Calculated properties

compound & space group & system & functional & remark & result \\
\hline
Mo & Im-3m & under a constant hydrostatic tension of 2 GPa, in shear on (112) along [-1-11], other stresses relaxed, stress and strain counted from the hydrostatic state & r²SCAN & - & normal strain ε_n across the shear plane at γ = 17.5% 0.4 %; normal strain ε_n across the shear plane at γ = 19.2% 0.6 %; normal strain ε_n across the shear plane at γ = 21% 0.9 % \\
silicon carbide & P6₃mc, No. 186 & O_C at a 30° C-core Shockley partial on the (0001) basal plane, 4H polytype, Burgers vector 1/3⟨1-100⟩, line along ⟨11-20⟩, glide plane (0001), core structure: glide set, with its core atoms paired along the line, one defect per 12.3 Å of line & dielectric-dependent r2SCAN hybrid on r2SCAN geometries & the same calculation in r2SCAN missed its lab check in Si & dislocation binding energy with the Fermi level at the middle of the band gap, positive if attractive, defect charge +2 in the bulk and 0 at the dislocation core 3.77 eV \\
hydroxylated m-ZrO₂(1̄11) with 4.5 × 10¹⁴ bridging OH/cm² & - & reaction O-H* + MoO2Cl2 → O-MoO2Cl* + HCl at a full inhibitor layer of butanethiol (bound by BuSH + OH* → C4H9S* + H2O; 3.0 per nm²), less one molecule per cell,, slab cell with a surface area of 1.33 nm² & r2SCAN+rVV10 & not checked against measurements; from a constrained structure, not a true saddle; the products lie above the transition state & transition-state energy relative to the separated reactants -1.01 eV; ΔE_TS = E_TS(with inhibitor) − E_TS(without inhibitor), best site on each surface 1.17 eV \\
CH₃N(CH₃)CH₂CHN(CH₃)CH₃* on Si-terminated NiSi₂(111) & - & - & rev-vdW-DF2 & - & nearest-neighbour C_ads–Si_surf distance 2.02 Å; nearest-neighbour N_ads–Si_surf distance 2.07 Å; longest C-N bond length in the adsorbate 1.51 Å; intra-adsorbate C–C bond length 1.55 Å \\
w-AlN:B with B at 8.33% of cation sites & - & (0001) thin film, +3% epitaxial strain, one Al₄₄B₄N₄₈ SQS supercell, lowest unconstrained path found for ferroelectric switching of 48 f.u. & LDA & not checked against measurements & ferroelectric switching energy barrier 76.8 meV per formula unit \\
amorphous In-Ga-Zn oxide (In:Ga:Zn = 1:1:2) & - & O atom (bonded to 1 In and 3 Zn; to 2 In and 2 Zn without the defect; 3.83 Å from the defect) at an O vacancy holding two H (charge 0; as two H on metals; the missing O was bonded to 1 In and 3 Zn; nearest metals Zn at 1.8 Å, In at 2.1 Å, Zn at 2.1 Å, Zn at 2.6 Å and Zn at 3.5 Å) & r²SCAN & not checked against measurements; a learned potential made the glass; with the core hole its sign may differ & initial-state O 1s core-level binding energy shift relative to the O average in the defect-free film -0.16 eV; initial-state chemical shift of the O 1s XPS binding energy from the same atom's defect-free value 0.16 eV \\
third transition state in the aqueous cleavage of the Si-N bond of Si(OSi(OH)3)(OH)2-NHSiH3 (a cluster model of nitride with silica on it) by acid hydrolysis with H3O⁺ & - & 3 further explicit waters, etchant at 1 mol/L, associative path; at this point: Si-N breaks & ωB97M-V/SMD//B3LYP-D4 & - & WBI of the Si–N bond to the leaving group 0.21; partial charge on the central Si from IAO population analysis 1.91 e; intrinsic atomic orbital (IAO) charge of the departing nitrogen -0.97 e \\
zinc blende ZnSe & F4̄3m, No. 216 & In_{Zn} & DD-RSH-CAM & a charge may not be stable; this method missed its lab check & transition level (+1/−1) above E_v 3.04 eV; transition level (+1/−1) below E_c 0.04 eV \\
a-InGaZnO₄ at a low density of 5.24 g/cm³ & - & Ga atom (bonded to 4 O; 3.13 Å from the defect) at an O vacancy (charge 0; the missing O was bonded to 2 In and 1 Ga; nearest metals In at 2.4 Å, In at 2.5 Å, Ga at 3.1 Å, Ga at 3.4 Å and In at 3.5 Å) & r²SCAN & such values missed their lab check; a learned potential made the glass; the sign means little, as η is near 1 & ⁷¹Ga NMR quadrupolar coupling parameter C_Q -14.8 MHz; asymmetry η_Q of the quadrupole coupling tensor 0.99 \\
bare Ru(0001) & - & reaction Hf(NEtMe)4 → C12H31HfN4* + H* (by C-H scission; Hf(NEtMe)4 = tetrakis(ethylmethylamido)hafnium) at a full inhibitor layer of butanal (bound by butanal → C4H7O* + ½ H2; 3.8 per nm²), 1.57 nm² cell & optB88-vdW//r2SCAN+rVV10 & not checked against measurements; the inhibitors move aside, over an unknown barrier & E(adsorbed products) − E(separated reactants) -0.03 eV \\
gas-phase ion-pair formation e⁻ + MoCl3(OiPr) → MoCl3⁻ + OiPr⁺ (rearranged) + e⁻ & - & - & ωB97M-V//ωB97X-D3(BJ) & not checked against measurements & E_th (thermochemical, 0 K) 6.38 eV \\
interstitial Sn atom in amorphous hydrogenated silicon carbonitride, a-SiCN:H, containing 39 at.% H & - & Fermi level in the centre of the gap & DD-PBE0 on r2SCAN geometries & not checked against measurements; the glass is a bond-switching model; no lower charge was tried & ground-state charge state 0.00 e \\
gas-phase dissociative ionization e⁻ + HfCl4(SMe2) → HfCl3(SMe2)⁺ + Cl + 2 e⁻ & - & - & r2SCAN-D4//ωB97X-D3(BJ) & not checked against measurements & E_th (thermochemical, 0 K) 10.84 eV \\
hydroxyl-terminated α-Al₂O₃(0001) (15.3 μ-OH/nm²) & - & band of the antisymmetric Hf-O stretch of O bonded to two Al and Hf (mixed with the skeletal bend at Al bonded to six O; one mode per cell) at the reacting site after the step O-H* + O-HfCl3* → (O)2HfCl2* + HCl (earlier: HfCl4 binds at O-H and loses Cl as HCl), A_cell = 1.4 nm² & rev-vdW-DF2 & the product may have lower forms & mean length of the bonds involved in the stretch 1.928 Å \\
Rh(C₂H₄)₂(acac)/Rh(211) & - & acac: acetylacetonate & rev-vdW-DF2 & - & nearest-neighbour distance from adsorbate Rh to surface Rh 2.72 Å; nearest-neighbour C_ads–Rh_surf distance 2.19 Å; nearest-neighbour H_ads–Rh_surf distance 1.84 Å; nearest-neighbour O_ads–Rh_surf distance 2.07 Å; longest Rh-C bond length in the adsorbate 2.19 Å; maximum C–C bond distance in the adsorbate 1.51 Å \\
Si-N cleavage reaction in the SiN_x wet etch by aqueous HF (model cluster Si(NH₂)₂(OH)-NHSiH₃) & - & 3 additional explicit H₂O, etchant at 1 mol L⁻¹, associative reaction path & PBE0-D3(BJ)/SMD//B3LYP-D4 & this method missed its lab check; the change with temperature is unreliable; probably overstates the barrier, as another protonated group would leave first; ωB97M-V's Si-N barriers are far below those from measured etch rates & log10 of the reaction rate per bond in 1/s from the Eyring equation at 80 °C with 1 M etchant 5.7 \\
La-substituted wurtzite AlN (25% of all cation sites) with neighboring c-plane cation layers filled one by one & - & Al₃₆La₁₂N₄₈ cell at zero stress, uniform ferroelectric switching through the h-BN-like structure & r2SCAN+rVV10 & not checked against measurements & relative energy of the reversed state (initial state = 0, dopants not redistributed) 0.7 meV per formula unit; P_s along c (ΔP/2) 113.4 μC/cm2 \\
metal-insulator-metal stack of monoclinic (010) ZrO₂ with (001) TiN electrodes and an additional oxygen dose of 5.5 × 10¹⁴ atoms/cm² & - & Ti atom (bonded to 1 O at 1.93 Å and 5 N at 2.06 to 2.24 Å; in the electrode's outer plane) in a stack & r²SCAN & one small model of the interface & ground-state Bader charge of Ti 2.04 e \\
w-CuI with a 180° domain wall on (101̄0) & - & m-plane IDB*, -3% basal-plane biaxial strain & r²SCAN & not checked against measurements; sensitive to the k-mesh; a lower form on the path isn't counted & wall energy -66.7 mJ/m² \\
the gas-phase dissociative ionization e⁻ + SiCl(NCO) → SiCl⁺ + NCO + 2 e⁻ & - & - & B2GP-PLYP-D3(BJ)//ωB97X-D3(BJ) & not checked against measurements & E_th (thermochemical, 0 K) 12.09 eV \\
amorphous SiO₂ with 4.1 OH per 100 Å² of surface & - & WF6 adsorbed on a full inhibitor layer of acetic acid (bound by AcOH + OH* → C2H3O2* + H2O; 3.4 per nm²), less one molecule per cell,, slab cell with a surface area of 1.45 nm² & r2SCAN+rVV10 & not checked against measurements; one patch of a glass that a learned potential made; the slab has a lower form & energy change on adsorption of the intact molecule (negative if bound) -0.40 eV \\
partially Cl-substituted Si(111):H (one H per top Si atom, 2.6 H nm⁻² exchanged for Cl) & - & reaction H(surface) + HCl(g) → Cl(surface) + H2(g), A = 1.15 nm² per surface cell & r2SCAN+rVV10 & this method missed its lab check on metals & mean energy of reaction for building up this coverage from zero -0.87 eV; coverage-averaged reaction energy, 0.9 nm⁻² → this coverage -0.87 eV \\
polar orthorhombic (Pca21) ZrO2 with In on 6.25% of the cation sites and Ta on 6.25% of the cation sites & - & stress-free, one quasi-random Zr28In2Ta2O64 cell, single domain, axis 1 the long one and 3 along the polarization as counted from fluorite & r2SCAN+rVV10 & not checked against measurements & piezoelectric strain constant d33 -2.6 pm/V; piezoelectric strain constant d31 -3.8 pm/V; piezoelectric strain constant d32 -2.6 pm/V; piezoelectric strain constant d15 -3.2 pm/V; piezoelectric strain constant d24 8.3 pm/V; effective piezoelectric coefficient d33,f of a clamped film along c -4.58 pm/V \\
ZB indium phosphide & - & Mn_{In}, 1 × 10^20 defects per cm^3, each with charge -1 and 5 unpaired electrons, no phonon scattering by free carriers & PBEsol (partly with r2SCAN force constants) + T-matrix and Boltzmann transport & the same calculation in r2SCAN missed its lab check on dopants that give free carriers; leaves out scattering by the defect's spin or reorientation; the change in the bonds probably reaches beyond the atoms calculated & κ_lat at 300 K with the defects modeled as pure mass disorder 34.5 W/(m K) \\